DFT results

[PET-MAD-S 1.6 (machine-learned potential)] TiMo5 (space group C2/m): heat of formation = -0.13 eV per atom
[PBEsol] BaAu2Ga2 (space group I4/mmm): heat of formation = -0.58 eV per atom
[AM05] Zr4NiCu (space group Cmmm) (remark: doubtful: it includes the strain energy of another functional's geometry): heat of formation = -0.19 eV per atom
[SevenNet-l3i5 (machine-learned potential)] Al7P4As3 (space group R3): heat of formation = -0.59 eV per atom
[MACE-MPA-0 (machine-learned potential)] Rh2ZnGe (space group P4/mmm): heat of formation = -0.50 eV per atom
[r2SCAN] ordered MgSe0.25Te0.75 (space group I-42m): heat of formation = -1.15 eV per atom
[PET-MAD-S 1.6+D3(BJ) (machine-learned potential)] silver hexafluorotitanate (space group P-31m): heat of formation = -2.59 eV per atom
[SevenNet-0 (machine-learned potential)] ScAuF4 (space group P4/mmm): heat of formation = -2.56 eV per atom